Calculated properties

crystal  symmetry  system  method  surface energy [J/m²]
Y2NiRu  P4/mmm, tetragonal  (001) surface, terminated by half a plane of Ni, with Y beneath  r2SCAN meta-GGA  1.48